crystal; symmetry; system; method; remark; result
TiCoCuAl; Pmmm, orthorhombic; -; GGA-PBEsol; -; E_form -0.34 eV atom⁻¹
CaRh2; Fd-3m, cubic; -; vdW-DF-cx; -; near-Fermi-level density of states (DOS, window half-width ≈ 0.2 eV) 1.113 states/eV per atom
AgZn2; P-3m1; -; RPA@PBEsol; doubtful: it includes the strain energy of another functional's geometry; E_form -0.03 eV atom⁻¹
BaZn2MgSi2O8; P-3, trigonal; -; SevenNet-l3i5 (machine-learned potential); -; "elastic modulus C44 51.92 GPa; Poisson's ratio ν_H in the Hill approximation 0.277; longitudinal sound speed in the polycrystalline material 6.330 km s⁻¹; transverse sound velocity v_t of the polycrystalline aggregate 3.517 km s⁻¹; Θ_D (elastic) 507.7 K"
MgGa2Te4; P-42m; -; r²SCAN; -; E_form -0.58 eV atom⁻¹
VIrCo; P6_3/mmc, hexagonal; +1.5% biaxial strain in the (0001) plane, other dimensions held; r²SCAN; -; "near-Fermi-level density of states (DOS, window half-width ≈ 0.2 eV) 0.673 states/eV per atom; strain energy per atom 12.30 meV per atom; average in-plane stress (tensile positive) 10.27 GPa"
β-PtO2; Pnnm; -1.5% uniaxial strain along [001]; r²SCAN; -; theoretical minimum vertical band gap 1.084 eV
MgSbO2F; P2_1/m, monoclinic; +1% uniaxial strain along [001]; LDA; -; V/N 12.7 Å^3/atom